First-principles data

* KReO4 (P2_1/c): r²SCAN+rVV10 formation energy -2.02 eV per atom; vs measured: KReO4 (I41/a): formation enthalpy = -1104 kJ/mol (298 K)
* La2MgGeO6 (R-3), (01-15) facet: r2SCAN meta-GGA surface energy 1.43 J/m²
* Ti5Fe3 (Im-3m): r2SCAN meta-GGA formation energy -0.09 eV per atom
* Sc5Co (Cmcm), (001) facet: r2SCAN meta-GGA work function 3.19 eV
* CaGe (Cmcm), (010) facet: r2SCAN meta-GGA surface energy 0.53 J/m²
* NaZnAs (P4/nmm): diffusion Monte Carlo on cohesion (with LDA's fixed nodes) cohesive energy by diffusion Monte Carlo 2.25 eV per atom
* TiV2O4 (C2/m): r²SCAN+U bulk modulus 156 GPa
* Tl-1201 (TlSr2CuO5) (P4/mmm): r2SCAN meta-GGA bulk modulus 119 GPa
* Cs2TeO4 (Pnma): r2SCAN meta-GGA shear modulus 7 GPa, Young's modulus 19 GPa
* scheelite-type BaWO4: r2SCAN meta-GGA formation energy -2.88 eV per atom; vs measured: formation enthalpy = -407.7 kcal/mol, or -2.947 eV/atom (298 K)
* LiCdSb (P6_3mc): r2SCAN meta-GGA density 5.43 g/cm³, energy above competing phases 48 meV/atom, cohesive energy 2.16 eV/atom
* Chevrel-phase SnMo6Se8: DFT (PBEsol) volume 20.3 Å³ per atom
* Bi6Fe2Ti3O18 (Cm): r²SCAN+U volume 13.2 Å³ per atom
* AlSiS (R-3m): HSE06 hybrid DFT calculated least direct gap 2.13 eV
* double perovskite Ba2CoReO6: r²SCAN+U magnetic moment 0.20 μB per atom
* Zr2ZnIn3 (Cmmm): r2SCAN meta-GGA magnetic moment 0.00 μB per atom